RPBE on r2SCAN geometries gives Si solute in titanium carbide (Fm-3m) (chemical-potential range limited by precipitation of the pure elements or by vacancies forming spontaneously, without other compounds as competing phases) (remark: the same calculation in r2SCAN missed its lab check) a Q (V_C mechanism, equilibrium, Ti-rich, from the most stable site) of 1.83 eV and a Q (V_C mechanism, equilibrium, C-rich, from the most stable site) of 3.07 eV.
optB86b-vdW on r2SCAN geometries gives Zn solute in tantalum carbide (Fm-3m) (chemical-potential range limited by precipitation of the pure elements or by vacancies forming spontaneously, without other compounds as competing phases) (remark: the same calculation in r2SCAN missed its lab check) a Q (V_C mechanism, equilibrium, Ta-rich, from the most stable site) of 3.70 eV and a Q (V_C mechanism, equilibrium, C-rich, from the most stable site) of 5.49 eV.